Relaxed structures from a DFT study of an adatom of Ga on free-standing monolayer 2H-WS2

They can include metastable forms and reference structures, such as a clean host or a free molecule. Learned potentials proposed many of the starting structures, and made any amorphous part.

A slab (GaS72W36, charge -1), relaxed in r2SCAN+rVV10:
109
Lattice="19.0199 0 0 -9.5099 16.4717 0 0 0 19" pbc="T T F"
S 0.025 1.844 6.92
S 3.167 1.829 6.977
S 6.342 1.833 6.978
S 9.512 1.828 6.978
S 12.691 1.829 6.982
S 15.851 1.829 6.99
S -1.582 4.554 6.988
S 1.583 4.572 6.977
S 4.754 4.574 6.977
S 7.922 4.575 6.973
S 11.092 4.577 6.976
S 14.256 4.581 6.971
S -3.165 7.319 6.977
S 0.002 7.317 6.975
S 3.174 7.32 6.978
S 6.338 7.317 6.973
S 9.511 7.321 6.97
S 12.681 7.323 6.972
S -4.752 10.067 6.974
S -1.582 10.068 6.976
S 1.587 10.069 6.98
S 4.755 10.068 6.978
S 7.925 10.062 6.976
S 11.098 10.065 6.972
S -6.338 12.816 6.977
S -3.166 12.812 6.976
S 0.008 12.816 6.977
S 3.176 12.814 6.982
S 6.345 12.82 6.982
S 9.51 12.8 6.971
S -7.941 15.569 6.989
S -4.756 15.559 6.975
S -1.581 15.556 6.98
S 1.591 15.56 6.982
S 4.759 15.558 6.974
S 7.925 15.558 6.989
W 3.171 0.001 8.538
W 6.338 0.003 8.539
W 9.512 0.002 8.543
W 12.691 0 8.548
W -0.016 0.088 8.535
W -1.516 2.687 8.535
W 1.573 2.738 8.544
W 4.753 2.745 8.539
W 7.93 2.75 8.539
W 11.096 2.744 8.541
W 14.259 2.771 8.538
W 0.002 5.49 8.538
W 3.169 5.488 8.539
W 6.341 5.491 8.537
W 9.502 5.496 8.536
W 12.677 5.494 8.537
W 15.831 5.488 8.538
W -4.75 8.237 8.537
W -1.577 8.239 8.538
W 1.587 8.232 8.539
W 4.762 8.238 8.538
W 7.927 8.226 8.536
W 11.095 8.235 8.534
W -6.336 10.984 8.537
W -3.168 10.982 8.538
W -0.001 10.989 8.54
W 3.174 10.981 8.543
W 6.339 10.981 8.541
W 9.512 10.976 8.537
W -4.748 13.732 8.538
W -1.578 13.721 8.54
W 1.59 13.729 8.546
W 4.761 13.736 8.548
W 7.945 13.709 8.538
W 11.084 13.711 8.538
W 6.325 16.462 8.55
S 3.17 1.827 10.104
S 6.342 1.834 10.1
S 9.511 1.831 10.104
S 12.684 1.837 10.107
S 15.849 1.845 10.126
S -1.579 4.553 10.084
S 1.582 4.576 10.104
S 4.755 4.575 10.101
S 7.922 4.577 10.102
S 11.09 4.583 10.1
S 14.252 4.59 10.108
S -3.165 7.321 10.098
S 0.001 7.317 10.101
S 3.175 7.32 10.1
S 6.34 7.317 10.102
S 9.511 7.321 10.1
S 12.679 7.325 10.099
S -4.753 10.067 10.101
S -1.584 10.067 10.102
S 1.585 10.066 10.101
S 4.756 10.065 10.104
S 7.93 10.057 10.1
S 11.099 10.063 10.099
S -6.337 12.814 10.098
S -3.168 12.81 10.102
S 0.004 12.813 10.108
S 3.172 12.81 10.111
S 6.348 12.81 10.107
S 9.516 12.792 10.108
S 7.938 15.548 10.126
S -7.941 15.572 10.085
S -4.757 15.558 10.102
S -1.584 15.556 10.101
S 1.585 15.558 10.111
S 4.754 15.556 10.132
S 0.014 1.838 10.167
Ga 16.221 0.215 12.08

A slab (GaS72W36, charge -1), relaxed in r2SCAN+rVV10:
109
Lattice="19.0199 0 0 -9.5099 16.4717 0 0 0 19" pbc="T T F"
S 7.926 15.532 6.93
S -0.005 1.826 6.982
S 3.174 1.832 6.971
S 6.339 1.825 6.966
S 9.506 1.825 6.969
S 12.668 1.833 6.964
S 15.852 1.826 6.992
S -1.585 4.568 6.972
S 1.581 4.565 6.98
S 4.757 4.573 6.97
S 7.924 4.572 6.965
S 11.091 4.575 6.972
S 14.272 4.564 6.977
S -3.172 7.312 6.974
S -0.002 7.31 6.981
S 3.167 7.32 6.971
S 6.341 7.321 6.97
S 9.507 7.322 6.968
S 12.682 7.316 6.976
S -4.755 10.06 6.976
S -1.587 10.055 6.973
S 1.581 10.06 6.978
S 4.757 10.061 6.976
S 7.925 10.066 6.974
S 11.092 10.061 6.974
S -6.344 12.809 6.971
S -3.171 12.805 6.973
S -0.003 12.805 6.972
S 3.173 12.809 6.975
S 6.34 12.813 6.974
S 9.505 12.813 6.979
S -7.947 15.558 6.985
S -4.76 15.55 6.975
S -1.587 15.551 6.97
S 1.589 15.551 6.975
S 4.769 15.56 6.985
W 3.171 0.007 8.535
W 12.673 0.02 8.535
W 1.597 2.735 8.536
W 4.763 2.745 8.532
W 7.92 2.743 8.529
W 11.092 2.742 8.532
W 14.232 2.735 8.533
W -1.578 2.758 8.548
W -3.164 5.485 8.542
W -0.005 5.473 8.546
W 3.175 5.496 8.536
W 6.347 5.487 8.531
W 9.5 5.494 8.531
W 12.683 5.484 8.536
W -4.752 8.23 8.538
W -1.593 8.229 8.541
W 1.591 8.229 8.539
W 4.752 8.225 8.534
W 7.926 8.232 8.534
W 11.09 8.228 8.534
W -3.165 10.973 8.536
W -0.01 10.977 8.537
W 3.172 10.976 8.536
W 6.342 10.984 8.537
W 9.51 10.976 8.537
W 12.675 10.981 8.536
W -7.922 13.72 8.537
W -4.76 13.714 8.535
W -1.585 13.721 8.534
W 1.581 13.716 8.535
W 4.759 13.723 8.536
W 7.917 13.739 8.543
W 6.412 16.433 8.536
W 9.44 16.448 8.537
W -3.171 16.468 8.532
W -0.001 16.462 8.532
S 0.015 1.819 10.125
S 3.185 1.831 10.101
S 6.342 1.826 10.095
S 9.503 1.826 10.092
S 12.658 1.834 10.106
S 15.836 1.819 10.117
S -1.584 4.576 10.126
S 1.594 4.569 10.102
S 4.764 4.572 10.095
S 7.924 4.572 10.095
S 11.084 4.574 10.094
S 14.262 4.566 10.101
S -3.175 7.319 10.11
S -0.001 7.319 10.105
S 3.171 7.319 10.102
S 6.342 7.319 10.096
S 9.506 7.319 10.099
S 12.679 7.316 10.097
S -4.756 10.062 10.097
S -1.587 10.06 10.104
S 1.582 10.062 10.097
S 4.757 10.059 10.095
S 7.925 10.063 10.098
S 11.093 10.059 10.097
S -6.342 12.808 10.1
S -3.17 12.807 10.097
S -0.004 12.808 10.099
S 3.172 12.809 10.097
S 6.335 12.809 10.104
S 9.51 12.81 10.099
S -7.945 15.557 10.087
S -4.757 15.551 10.094
S -1.586 15.552 10.096
S 1.586 15.551 10.093
S 4.768 15.558 10.086
S 7.924 15.541 10.158
Ga 17.442 2.336 12.07

A slab (GaS72W36, charge -1, net moment 2 μB), relaxed in r2SCAN+rVV10:
109
Lattice="19.0199 0 0 -9.5099 16.4717 0 0 0 19" pbc="T T F"
S 0.001 1.824 6.944
S 3.172 1.832 6.929
S 6.341 1.826 6.926
S 9.511 1.826 6.926
S 12.68 1.832 6.928
S 15.851 1.824 6.944
S -1.584 4.572 6.927
S 1.583 4.574 6.93
S 4.757 4.572 6.927
S 7.926 4.573 6.924
S 11.095 4.572 6.927
S 14.269 4.574 6.93
S -3.169 7.314 6.931
S 0.002 7.314 6.932
S 3.171 7.318 6.928
S 6.341 7.317 6.925
S 9.511 7.317 6.925
S 12.681 7.318 6.928
S -4.753 10.061 6.928
S -1.584 10.062 6.927
S 1.585 10.061 6.928
S 4.757 10.062 6.926
S 7.926 10.062 6.924
S 11.095 10.062 6.926
S -6.339 12.809 6.927
S -3.169 12.807 6.927
S 0.002 12.807 6.927
S 3.171 12.809 6.927
S 6.343 12.807 6.928
S 9.51 12.807 6.928
S 7.926 15.544 6.906
S -7.929 15.552 6.929
S -4.757 15.555 6.93
S -1.584 15.553 6.926
S 1.589 15.555 6.93
S 4.761 15.552 6.929
W 3.168 0.001 8.49
W 12.685 0.002 8.489
W 4.76 2.742 8.488
W 7.926 2.745 8.486
W 11.092 2.742 8.488
W -1.584 2.759 8.498
W 1.599 2.753 8.489
W 14.253 2.753 8.489
W -3.165 5.483 8.494
W -0.002 5.483 8.495
W 3.173 5.488 8.49
W 6.344 5.487 8.486
W 9.508 5.487 8.486
W 12.68 5.488 8.49
W -4.754 8.233 8.489
W -1.584 8.235 8.49
W 1.587 8.233 8.489
W 4.758 8.233 8.487
W 7.926 8.233 8.486
W 11.094 8.233 8.486
W -3.168 10.976 8.488
W 0 10.977 8.488
W 3.172 10.976 8.487
W 6.343 10.974 8.486
W 9.509 10.974 8.486
W 12.68 10.976 8.487
W -4.753 13.724 8.487
W -1.584 13.724 8.487
W 1.586 13.724 8.488
W 4.757 13.721 8.488
W 7.926 13.731 8.49
W 11.095 13.721 8.488
W 6.369 16.441 8.487
W 9.483 16.441 8.487
W -3.167 16.467 8.487
W 0 16.467 8.487
S 6.343 1.826 10.048
S 9.509 1.826 10.048
S 4.762 4.572 10.048
S 7.926 4.573 10.048
S 11.091 4.572 10.048
S 3.174 7.32 10.049
S 6.342 7.317 10.047
S 9.51 7.317 10.047
S 12.679 7.32 10.048
S -4.754 10.063 10.048
S 1.586 10.063 10.048
S 4.758 10.062 10.047
S 7.926 10.061 10.048
S 11.094 10.062 10.047
S -6.339 12.808 10.047
S -3.169 12.807 10.048
S 0.001 12.807 10.048
S 3.171 12.808 10.047
S 6.341 12.804 10.049
S 9.512 12.804 10.049
S -7.93 15.549 10.047
S 4.762 15.549 10.047
S -4.755 15.554 10.047
S -1.584 15.553 10.049
S 1.587 15.554 10.047
S 0.01 1.812 10.062
S 3.179 1.831 10.051
S 12.673 1.831 10.051
S 15.842 1.812 10.062
S -1.584 4.583 10.066
S 1.59 4.577 10.056
S 14.262 4.577 10.056
S -3.171 7.32 10.053
S 0.003 7.32 10.053
S -1.584 10.065 10.051
S 7.926 15.549 10.077
Ga 17.436 2.164 12.094

A slab (GaS72W36, charge -1), relaxed in HSE06:
109
Lattice="18.9535 0 0 -9.4768 16.4142 0 0 0 19" pbc="T T F"
S -1.579 4.557 6.949
S 7.897 15.461 6.857
S 0.003 1.822 6.966
S 3.17 1.834 6.952
S 6.321 1.825 6.954
S 9.474 1.825 6.954
S 12.625 1.834 6.952
S 15.793 1.822 6.966
S 1.575 4.554 6.959
S 4.741 4.565 6.956
S 7.898 4.565 6.954
S 11.054 4.565 6.956
S 14.22 4.554 6.959
S -3.159 7.291 6.96
S 0.001 7.291 6.96
S 3.158 7.297 6.958
S 6.319 7.302 6.955
S 9.476 7.302 6.955
S 12.637 7.297 6.958
S -4.738 10.032 6.957
S -1.579 10.028 6.956
S 1.58 10.032 6.957
S 4.741 10.035 6.957
S 7.898 10.037 6.955
S 11.054 10.035 6.957
S -6.32 12.772 6.952
S -3.159 12.768 6.956
S 0.001 12.768 6.956
S 3.162 12.772 6.952
S 6.321 12.775 6.957
S 9.474 12.775 6.957
S -7.919 15.52 6.968
S -4.74 15.505 6.954
S -1.579 15.504 6.954
S 1.582 15.505 6.954
S 4.761 15.52 6.968
W 3.172 0.024 8.511
W 12.623 0.024 8.511
W 1.609 2.736 8.514
W 4.745 2.741 8.513
W 7.898 2.74 8.512
W 11.05 2.741 8.513
W 14.187 2.736 8.514
W -1.579 2.757 8.521
W -3.153 5.464 8.52
W -0.005 5.464 8.52
W 3.157 5.473 8.516
W 6.322 5.479 8.513
W 9.473 5.479 8.513
W 12.639 5.473 8.516
W -4.739 8.208 8.515
W -1.579 8.206 8.517
W 1.581 8.208 8.516
W 4.739 8.209 8.514
W 7.898 8.213 8.513
W 11.056 8.209 8.514
W -6.319 10.949 8.513
W -3.156 10.943 8.513
W -0.002 10.944 8.513
W 3.161 10.949 8.513
W 6.321 10.949 8.514
W 9.474 10.949 8.514
W -7.899 13.682 8.509
W -4.741 13.679 8.512
W -1.579 13.681 8.512
W 1.583 13.679 8.512
W 4.74 13.682 8.509
W 7.898 13.711 8.516
W -3.159 16.412 8.513
W 0.001 16.412 8.513
W 6.437 16.372 8.496
W 9.358 16.372 8.496
S -7.931 15.521 10.042
S 4.773 15.521 10.042
S 0.005 1.819 10.097
S 3.178 1.831 10.077
S 6.323 1.825 10.07
S 9.472 1.825 10.07
S 12.618 1.831 10.077
S 15.79 1.819 10.097
S -1.579 4.558 10.095
S 1.582 4.557 10.078
S 4.745 4.565 10.072
S 7.898 4.564 10.07
S 11.05 4.565 10.072
S 14.214 4.557 10.078
S -3.159 7.296 10.076
S 0.001 7.296 10.076
S 3.159 7.298 10.073
S 6.32 7.302 10.072
S 9.476 7.302 10.072
S 12.636 7.298 10.072
S -4.739 10.035 10.07
S -1.579 10.032 10.073
S 1.58 10.035 10.07
S 4.741 10.035 10.07
S 7.898 10.037 10.073
S 11.055 10.035 10.07
S -6.322 12.775 10.07
S -3.159 12.769 10.069
S 0.001 12.769 10.069
S 3.164 12.775 10.07
S 6.316 12.777 10.071
S 9.48 12.777 10.071
S -4.74 15.504 10.071
S -1.579 15.503 10.072
S 1.582 15.504 10.071
S 7.897 15.497 10.163
Ga 17.375 2.053 12.143

A slab (GaS72W36, charge -2, net moment 1 μB), relaxed in r2SCAN+rVV10:
109
Lattice="19.0199 0 0 -9.5099 16.4717 0 0 0 19" pbc="T T F"
S 0.021 1.842 6.894
S 3.162 1.839 6.977
S 6.34 1.837 6.973
S 9.511 1.835 6.978
S 12.687 1.829 6.976
S 15.859 1.837 6.991
S -1.583 4.566 6.977
S 1.586 4.573 6.972
S 4.757 4.58 6.972
S 7.924 4.58 6.973
S 11.094 4.582 6.976
S 14.256 4.581 6.971
S -3.168 7.32 6.974
S -0.001 7.322 6.974
S 3.173 7.321 6.975
S 6.342 7.324 6.974
S 9.51 7.324 6.97
S 12.68 7.327 6.975
S -4.753 10.072 6.972
S -1.583 10.072 6.974
S 1.588 10.073 6.977
S 4.756 10.071 6.976
S 7.927 10.068 6.974
S 11.098 10.071 6.972
S -6.343 12.819 6.974
S -3.167 12.818 6.975
S 0.004 12.817 6.973
S 3.176 12.819 6.981
S 6.342 12.823 6.977
S 9.505 12.809 6.973
S -7.937 15.573 6.977
S -4.758 15.563 6.972
S -1.582 15.562 6.976
S 1.592 15.564 6.978
S 4.762 15.565 6.967
S 7.93 15.564 6.983
W 3.169 0.007 8.531
W 6.338 0.007 8.534
W 9.513 0.004 8.537
W 12.695 0 8.541
W -0.007 0.097 8.523
W -1.495 2.699 8.523
W 1.545 2.734 8.536
W 11.102 2.748 8.538
W 4.759 2.755 8.534
W 7.923 2.752 8.535
W 14.25 2.767 8.533
W 0.005 5.488 8.53
W 3.174 5.489 8.534
W 6.341 5.493 8.534
W 9.506 5.5 8.534
W 12.679 5.496 8.535
W 15.836 5.487 8.533
W -4.748 8.244 8.534
W -1.586 8.241 8.533
W 1.589 8.237 8.534
W 4.756 8.24 8.535
W 7.931 8.236 8.534
W 11.089 8.241 8.534
W -6.336 10.987 8.534
W -3.169 10.986 8.535
W 0 10.991 8.536
W 3.175 10.985 8.537
W 6.342 10.986 8.538
W 9.513 10.98 8.535
W -4.756 13.733 8.534
W -1.578 13.729 8.535
W 1.581 13.733 8.539
W 4.764 13.747 8.543
W 7.929 13.717 8.534
W 11.084 13.725 8.533
W 6.33 16.463 8.545
S 3.162 1.835 10.093
S 6.339 1.837 10.096
S 9.51 1.835 10.096
S 12.685 1.834 10.103
S 15.868 1.844 10.122
S -1.576 4.558 10.079
S 1.583 4.577 10.097
S 4.756 4.579 10.097
S 7.924 4.58 10.098
S 11.093 4.585 10.096
S 14.255 4.587 10.1
S -3.166 7.32 10.093
S -0.001 7.319 10.091
S 3.172 7.32 10.094
S 6.342 7.323 10.096
S 9.51 7.325 10.098
S 12.68 7.328 10.093
S -4.753 10.072 10.097
S -1.584 10.071 10.095
S 1.587 10.07 10.094
S 4.756 10.069 10.097
S 7.93 10.065 10.097
S 11.099 10.07 10.096
S -6.342 12.82 10.093
S -3.168 12.817 10.095
S 0.001 12.816 10.101
S 3.171 12.816 10.101
S 6.344 12.816 10.104
S 9.511 12.805 10.099
S -7.941 15.581 10.08
S -4.76 15.563 10.093
S -1.585 15.561 10.095
S 1.587 15.563 10.102
S 4.756 15.561 10.119
S 7.941 15.567 10.127
S -0.005 1.828 10.175
Ga 16.449 0.362 12.106

A slab (GaS72W36, charge -2, net moment 1 μB), relaxed in r2SCAN+rVV10:
109
Lattice="19.0199 0 0 -9.5099 16.4717 0 0 0 19" pbc="T T F"
S -0.004 1.827 6.941
S 3.162 1.835 6.93
S 6.335 1.83 6.926
S 9.504 1.83 6.927
S 12.676 1.835 6.929
S 15.844 1.827 6.942
S -1.59 4.58 6.915
S 1.579 4.578 6.922
S 4.749 4.576 6.925
S 7.92 4.576 6.921
S 11.09 4.576 6.925
S 14.261 4.579 6.922
S -3.175 7.319 6.926
S -0.006 7.319 6.928
S 3.165 7.32 6.925
S 6.335 7.319 6.923
S 9.505 7.319 6.923
S 12.675 7.32 6.926
S -4.76 10.067 6.923
S -1.59 10.068 6.92
S 1.579 10.067 6.923
S 4.75 10.066 6.919
S 7.92 10.064 6.92
S 11.09 10.066 6.919
S -6.345 12.812 6.924
S -3.176 12.812 6.925
S -0.005 12.812 6.924
S 3.164 12.812 6.925
S 6.336 12.81 6.923
S 9.503 12.81 6.924
S 7.92 15.547 6.896
S -7.933 15.558 6.924
S -4.764 15.561 6.925
S -1.59 15.558 6.925
S 1.584 15.561 6.925
S 4.752 15.558 6.924
W 3.162 0 8.485
W 12.677 0.002 8.485
W 4.753 2.749 8.485
W 11.089 2.749 8.485
W -1.588 2.773 8.486
W 1.588 2.767 8.486
W 7.919 2.753 8.483
W 14.248 2.767 8.486
W -0.006 5.482 8.486
W 3.162 5.489 8.485
W 6.338 5.486 8.482
W 9.501 5.488 8.482
W 12.678 5.488 8.485
W 15.846 5.484 8.485
W -1.592 8.245 8.482
W 1.581 8.239 8.482
W 4.749 8.242 8.48
W 7.921 8.238 8.48
W 11.088 8.242 8.48
W 14.261 8.239 8.482
W -3.173 10.978 8.481
W -0.008 10.979 8.481
W 3.168 10.977 8.48
W 6.334 10.975 8.479
W 9.506 10.973 8.479
W 12.671 10.978 8.48
W -4.761 13.733 8.482
W -1.59 13.729 8.482
W 1.578 13.733 8.482
W 4.752 13.728 8.481
W 7.918 13.741 8.48
W 11.089 13.728 8.481
W 6.366 16.435 8.478
W 9.475 16.438 8.478
W -3.177 16.469 8.484
W -0.003 16.467 8.484
S 3.168 1.833 10.043
S 6.337 1.83 10.042
S 9.503 1.83 10.041
S 12.671 1.834 10.044
S 4.752 4.578 10.042
S 7.92 4.577 10.044
S 11.087 4.578 10.043
S -3.175 7.323 10.041
S -0.006 7.323 10.04
S 3.166 7.324 10.04
S 6.335 7.321 10.038
S 9.504 7.322 10.039
S 12.673 7.324 10.039
S -4.761 10.068 10.039
S -1.59 10.069 10.043
S 1.581 10.068 10.039
S 4.751 10.067 10.04
S 7.92 10.065 10.038
S 11.089 10.067 10.041
S -6.346 12.811 10.038
S -3.176 12.811 10.039
S -0.005 12.811 10.04
S 3.165 12.811 10.037
S 6.336 12.807 10.037
S 9.503 12.808 10.036
S -7.938 15.554 10.04
S -4.763 15.558 10.043
S -1.59 15.557 10.042
S 1.583 15.558 10.043
S 4.757 15.554 10.039
S -0.005 1.815 10.052
S 15.845 1.815 10.051
S -1.59 4.587 10.055
S 1.583 4.584 10.053
S 14.258 4.584 10.052
S 7.92 15.551 10.069
Ga 17.432 2.02 12.104

A slab (GaS72W36, charge -2, net moment 3 μB), relaxed in r2SCAN+rVV10:
109
Lattice="19.0199 0 0 -9.5099 16.4717 0 0 0 19" pbc="T T F"
S 0.003 1.845 6.902
S 3.163 1.843 6.932
S 6.333 1.84 6.926
S 9.503 1.84 6.932
S 12.67 1.837 6.927
S 15.847 1.844 6.949
S -1.591 4.585 6.93
S 1.581 4.585 6.931
S 4.749 4.586 6.927
S 7.919 4.586 6.93
S 11.087 4.585 6.931
S 14.255 4.583 6.935
S -3.178 7.327 6.931
S -0.008 7.332 6.932
S 3.163 7.331 6.926
S 6.334 7.332 6.93
S 9.502 7.331 6.927
S 12.673 7.332 6.933
S -4.763 10.076 6.932
S -1.593 10.076 6.933
S 1.577 10.076 6.93
S 4.748 10.076 6.933
S 7.917 10.076 6.932
S 11.088 10.076 6.934
S -6.351 12.823 6.932
S -3.178 12.821 6.933
S -0.009 12.821 6.928
S 3.164 12.823 6.935
S 6.328 12.821 6.927
S 9.499 12.821 6.936
S -7.932 15.568 6.93
S -4.762 15.566 6.933
S -1.593 15.566 6.93
S 1.58 15.567 6.935
S 4.744 15.564 6.92
S 7.923 15.567 6.949
W 3.16 0.01 8.489
W 6.336 0.015 8.488
W 9.499 0.008 8.489
W 12.682 0.013 8.492
W 0.012 0.055 8.485
W -1.543 2.75 8.484
W 1.564 2.748 8.488
W 4.756 2.759 8.487
W 7.911 2.753 8.488
W 11.092 2.755 8.491
W 14.23 2.754 8.491
W -3.175 5.499 8.491
W -0.009 5.499 8.488
W 3.169 5.506 8.487
W 6.33 5.499 8.487
W 9.505 5.505 8.488
W 12.668 5.5 8.491
W -4.757 8.247 8.491
W -1.599 8.243 8.49
W 1.584 8.246 8.488
W 4.743 8.242 8.488
W 7.923 8.245 8.489
W 11.08 8.242 8.49
W -6.344 10.995 8.491
W -3.18 10.99 8.49
W -0.005 10.995 8.489
W 3.159 10.989 8.489
W 6.334 10.995 8.491
W 9.5 10.987 8.491
W -7.933 13.739 8.493
W -4.768 13.732 8.49
W -1.588 13.736 8.49
W 1.569 13.732 8.49
W 4.755 13.743 8.492
W 7.903 13.714 8.492
W 6.307 16.466 8.492
S 3.165 1.844 10.045
S 6.332 1.841 10.049
S 9.5 1.841 10.046
S -1.586 4.582 10.047
S 1.582 4.586 10.045
S 4.749 4.586 10.046
S 7.917 4.586 10.045
S 11.085 4.586 10.049
S 14.253 4.587 10.048
S -3.177 7.328 10.05
S -0.006 7.331 10.045
S 3.163 7.33 10.049
S 6.333 7.33 10.045
S 12.672 7.332 10.047
S -1.592 10.076 10.047
S 1.577 10.075 10.048
S 4.747 10.074 10.046
S 7.917 10.073 10.049
S 11.089 10.074 10.048
S -3.177 12.822 10.047
S 3.161 12.821 10.047
S 9.502 12.816 10.05
S -7.932 15.574 10.047
S -4.761 15.568 10.046
S -1.594 15.567 10.048
S 1.577 15.566 10.047
S -0.003 1.843 10.077
S 12.664 1.838 10.059
S 15.855 1.849 10.056
S 9.501 7.33 10.051
S -4.762 10.076 10.05
S -6.35 12.823 10.051
S -0.01 12.82 10.051
S 6.326 12.815 10.06
S 4.739 15.562 10.063
S 7.931 15.573 10.056
Ga 16.454 0.362 12.098

A slab (GaS72W36, net moment 1 μB), relaxed in HSE06:
109
Lattice="18.9535 0 0 -9.4768 16.4142 0 0 0 19" pbc="T T F"
S 7.897 15.494 6.847
S -0.002 1.825 6.881
S 3.159 1.829 6.868
S 6.318 1.824 6.866
S 9.476 1.825 6.866
S 12.633 1.829 6.868
S 15.796 1.825 6.882
S -1.58 4.561 6.869
S 1.576 4.558 6.873
S 4.738 4.561 6.868
S 7.897 4.561 6.865
S 11.056 4.561 6.868
S 14.218 4.559 6.873
S -3.16 7.292 6.872
S -0.001 7.292 6.872
S 3.158 7.295 6.868
S 6.318 7.296 6.865
S 9.476 7.296 6.866
S 12.636 7.295 6.869
S -4.739 10.029 6.869
S -1.58 10.028 6.868
S 1.578 10.029 6.868
S 4.738 10.031 6.866
S 7.897 10.031 6.865
S 11.055 10.031 6.867
S -6.319 12.767 6.866
S -3.16 12.766 6.867
S -0.001 12.766 6.867
S 3.159 12.767 6.865
S 6.319 12.768 6.866
S 9.475 12.768 6.867
S -7.904 15.504 6.87
S -4.743 15.505 6.869
S -1.58 15.503 6.866
S 1.583 15.505 6.869
S 4.743 15.504 6.87
W 3.156 0.008 8.427
W 6.318 0 8.425
W 9.476 0 8.425
W 12.637 0.009 8.427
W 1.591 2.739 8.43
W 4.741 2.737 8.426
W 7.896 2.737 8.424
W 11.053 2.737 8.427
W 14.202 2.74 8.43
W -1.579 2.753 8.438
W -3.156 5.469 8.435
W -0.004 5.469 8.434
W 3.16 5.474 8.428
W 6.319 5.473 8.424
W 9.474 5.473 8.425
W 12.634 5.473 8.429
W -4.74 8.207 8.428
W -1.58 8.207 8.43
W 1.58 8.207 8.427
W 4.738 8.207 8.424
W 7.897 8.208 8.423
W 11.055 8.207 8.425
W -6.319 10.943 8.425
W -3.159 10.943 8.426
W -0.001 10.943 8.425
W 3.159 10.943 8.424
W 6.319 10.943 8.423
W 9.475 10.942 8.424
W -7.898 13.677 8.425
W -4.74 13.678 8.425
W -1.58 13.679 8.425
W 1.579 13.678 8.424
W 4.738 13.677 8.424
W 7.896 13.685 8.427
W 6.346 16.394 8.423
W 9.448 16.395 8.424
S 0.004 1.814 10
S 3.168 1.827 9.989
S 6.32 1.824 9.984
S 9.473 1.824 9.984
S 12.625 1.827 9.99
S 15.791 1.815 10.001
S -1.58 4.567 10.005
S 1.584 4.562 9.991
S 4.742 4.561 9.984
S 7.897 4.561 9.983
S 11.051 4.561 9.985
S 14.21 4.562 9.992
S -3.161 7.299 9.99
S 0.001 7.299 9.99
S 3.161 7.298 9.985
S 6.319 7.297 9.983
S 9.475 7.297 9.983
S 12.633 7.298 9.986
S -4.74 10.032 9.984
S -1.58 10.033 9.986
S 1.58 10.032 9.983
S 4.739 10.031 9.982
S 7.897 10.031 9.982
S 11.054 10.031 9.982
S -6.319 12.767 9.983
S -3.159 12.767 9.983
S -0.001 12.767 9.983
S 3.159 12.767 9.982
S 6.317 12.765 9.983
S 9.476 12.766 9.984
S -7.905 15.5 9.98
S -4.741 15.503 9.982
S -1.58 15.503 9.983
S 1.581 15.503 9.981
S 4.745 15.5 9.979
S 7.897 15.502 10.011
Ga 17.369 2.097 12.153

A slab (GaS72W36, charge -1, net moment 2 μB), relaxed in HSE06:
109
Lattice="18.9535 0 0 -9.4768 16.4142 0 0 0 19" pbc="T T F"
S 0 1.826 7.026
S 3.167 1.828 6.995
S 6.321 1.826 6.992
S 9.477 1.824 6.985
S 12.634 1.826 6.992
S 15.788 1.828 6.995
S -1.581 4.558 7
S 1.582 4.558 7
S 4.741 4.561 6.992
S 7.898 4.56 6.986
S 11.056 4.56 6.986
S 14.213 4.561 6.992
S -3.158 7.297 6.989
S 0 7.294 6.991
S 3.159 7.297 6.989
S 6.318 7.296 6.985
S 9.477 7.295 6.986
S 12.636 7.296 6.985
S -4.737 10.031 6.989
S -1.579 10.031 6.988
S 1.58 10.031 6.988
S 4.737 10.03 6.989
S 7.898 10.028 6.992
S 11.057 10.028 6.992
S -6.32 12.766 6.999
S -3.16 12.767 6.99
S 0 12.767 6.988
S 3.16 12.767 6.99
S 6.32 12.766 6.999
S 9.477 12.758 6.994
S -7.896 15.502 7.026
S -4.738 15.505 6.999
S -1.578 15.502 6.989
S 1.579 15.502 6.989
S 4.739 15.505 6.999
S 7.896 15.502 7.025
W 6.325 0 8.546
W 9.477 0.003 8.541
W 12.629 0.001 8.546
W 4.745 2.74 8.55
W 7.903 2.737 8.541
W 11.051 2.737 8.541
W 14.21 2.74 8.55
W -3.163 5.477 8.546
W 3.163 5.477 8.547
W 6.322 5.476 8.542
W 9.477 5.472 8.54
W 12.632 5.476 8.542
W -1.577 8.208 8.543
W 1.578 8.208 8.543
W 4.741 8.206 8.542
W 7.895 8.202 8.542
W 11.059 8.202 8.542
W 14.213 8.206 8.542
W -6.314 10.937 8.546
W -3.157 10.944 8.543
W 0 10.943 8.541
W 3.158 10.944 8.543
W 6.315 10.937 8.546
W 9.477 10.936 8.55
W -4.733 13.676 8.55
W -1.579 13.677 8.543
W 1.58 13.677 8.543
W 4.734 13.676 8.55
W 0 0.001 8.569
W 3.179 0.024 8.558
W 15.775 0.024 8.558
W 1.61 2.741 8.558
W 17.344 2.741 8.558
W 0 5.477 8.55
W 7.909 13.65 8.557
W 11.045 13.65 8.558
S 3.184 1.837 10.118
S 6.329 1.827 10.098
S 9.477 1.824 10.097
S 12.625 1.827 10.098
S 15.771 1.838 10.118
S 0 1.863 10.108
S -1.586 4.574 10.103
S 1.587 4.574 10.103
S 4.747 4.568 10.099
S 7.9 4.561 10.095
S 11.054 4.561 10.095
S 14.207 4.568 10.099
S -3.16 7.301 10.097
S 0 7.301 10.1
S 3.161 7.301 10.097
S 6.318 7.295 10.097
S 9.477 7.292 10.095
S 12.636 7.295 10.097
S -4.734 10.027 10.097
S -1.578 10.032 10.096
S 1.579 10.032 10.096
S 4.734 10.027 10.097
S 7.895 10.02 10.099
S 11.059 10.02 10.099
S 9.477 12.739 10.118
S -6.309 12.755 10.102
S -3.153 12.764 10.099
S 0 12.766 10.096
S 3.154 12.764 10.099
S 6.31 12.754 10.102
S -7.863 15.483 10.107
S -4.723 15.502 10.102
S -1.573 15.501 10.097
S 1.574 15.501 10.097
S 4.723 15.502 10.103
S 7.864 15.483 10.107
Ga 0 0.001 12.015
